Calculated properties

## bare Al(111), surface Al atom (bonded to 8 Al, and to O of the adsorbate; 0.3 Å above the adsorbate-free surface's top heavy atom) beside intact adsorbed acetylacetone (enol), coverage 0.91 per nm²
r2SCAN ΔSCF on r2SCAN+rVV10 geometries results
remark: its lab check passed, but had no case like this
Fermi-referenced Al 2p3/2 XPS binding energy calibrated to a single measured peak: 72.95 eV
aluminum 2p3/2 core-electron binding energy shift (ΔCEBE) from the same level in the substrate: 0.30 eV
initial-state term of ΔEB(Al 2p3/2) relative to the substrate line: 0.15 eV
final-state term of ΔEB(Al 2p3/2) relative to the substrate peak: 0.15 eV

## bare α-Al2O3(0001), surface Al atom (bonded to 5 O; 1.5 Å below the adsorbate-free surface's top heavy atom; one of 2 alike) beside the adsorbed product of the step HfCl3* → HfCl2* + Cl* (earlier: HfCl4 dissociates at its bond to Cl), coverage 0.73 per nm²
PBEsol ΔSCF on r2SCAN+rVV10 geometries results
remark: its lab check passed, but had no case like this; its calibration, in a metal, may not carry over; the product may have lower forms
BE(Al 2p3/2) relative to E_vac of the surface prior to adsorption (single-line experimental calibration): 78.70 eV

## α-cristobalite SiO2(101) with 4.9 single silanols per nm², Al atom (bonded to 3 O, and to O of the surface) of intact adsorbed Al(OMe)3, coverage 0.61 per nm²
PBEsol ΔSCF on r2SCAN+rVV10 geometries results
remark: its lab check passed, but had no case like this; its calibration, in a metal, may not carry over
BE(Al 2p3/2) relative to E_vac of the surface prior to adsorption (single-line experimental calibration): 79.50 eV

## bare NiAl(110) surface, surface Al atom (bonded to 6 Ni and 2 Al, and to N of the adsorbate; 0.4 Å above the adsorbate-free surface's top heavy atom) beside intact adsorbed Sn(NMe2)4, areal coverage of 1.08 per square nanometer
PBEsol ΔSCF on r2SCAN+rVV10 geometries results
remark: its lab check passed, but had no case like this; partly dissociated, with a bond stretched by over 18%; its calibration, in a metal, may not carry over
Fermi-referenced Al 2p3/2 XPS binding energy calibrated to a single measured peak: 72.69 eV

## bare RuAl(110) surface, surface Al atom (bonded to 6 Ru and 3 Al, and to Ti of the adsorbate; 0.1 Å below the adsorbate-free surface's top heavy atom; one of 2 alike) beside reacted TiCl4 (split into Cl3Ti (on Al and Ru) and Cl (on Al and Ru)), areal coverage of 1.00 per square nanometer
RPBE ΔSCF on r2SCAN+rVV10 geometries results
remark: its lab check passed, but had no case like this; its calibration, in a metal, may not carry over; other products may be lower
Fermi-referenced Al 2p3/2 XPS binding energy calibrated to a single measured peak: 71.96 eV

## dimerized Si(100) (2×1) with a monolayer of H, one on each dimer atom, Al atom (in C5H13AlO; bonded to O and 2 C, and to Si of the surface) of reacted AlMe2(OiPr) (inserted into a surface Si-Si bond), areal coverage of 0.85 per square nanometer
r2SCAN ΔSCF on r2SCAN+rVV10 geometries results
remark: its lab check passed, but had no case like this; its calibration, in a metal, may not carry over; other products may be lower
BE(Al 2p3/2) relative to E_vac of the surface prior to adsorption (single-line experimental calibration): 77.41 eV

## bare NiSi(010), in the setting Pnma, whose b is the shortest axis, Al atom (in CH3AlCl; bonded to C and Cl, and to Ni and Si of the surface) of reacted AlMe2Cl (split into CH3AlCl (on Ni and Si) and CH3 (on Si)), coverage 0.89 per nm²
PBEsol ΔSCF on r2SCAN+rVV10 geometries results
remark: its lab check passed, but had no case like this; the thin slab distorts; the surface is metastable, as it has a lower form; its calibration, in a metal, may not carry over; other products may be lower
Fermi-referenced Al 2p3/2 XPS binding energy calibrated to a single measured peak: 72.86 eV

## Ir(111), with a quarter layer of O in fcc hollows (2×2), Al atom (in C4H10Al; bonded to 2 C, and to O and 2 Ir of the surface) of reacted AlEt3 (split into C4H10Al (on Ir and O) and C2H5 (on O)), coverage 0.98 per nm²
RPBE ΔSCF on r2SCAN+rVV10 geometries results
remark: its lab check passed, but had no case like this; its calibration, in a metal, may not carry over; other products may be lower
Fermi-referenced Al 2p3/2 XPS binding energy calibrated to a single measured peak: 72.77 eV

## bare AlN(10-10), surface Al atom (bonded to 3 N, and to N of the adsorbate; level with the adsorbate-free surface's top heavy atom; one of 2 alike) beside reacted SiMe2(NMe2)2 (split into C4H12NSi (on Al and N) and C2H6N (on Al)), coverage 1.08 per nm²
HSE06 ΔSCF on r2SCAN+rVV10 geometries results
remark: its lab check passed, but had no case like this; its calibration, in a metal, may not carry over; other products may be lower
BE(Al 2p3/2) relative to E_vac of the surface prior to adsorption (single-line experimental calibration): 77.53 eV

## adsorbate-free Ge(100) with buckled Ge-Ge dimers in a p(2×2) arrangement, Al atom (in CH3AlCl; bonded to C and Cl, and to 2 Ge of the surface) of reacted AlMe2Cl (split into CH3AlCl (on Ge) and CH3 (on Ge)), areal coverage of 0.78 per square nanometer
r2SCAN ΔSCF on r2SCAN+rVV10 geometries results
remark: its lab check passed, but had no case like this; its calibration, in a metal, may not carry over; other products may be lower
BE(Al 2p3/2) relative to E_vac of the surface prior to adsorption (single-line experimental calibration): 77.79 eV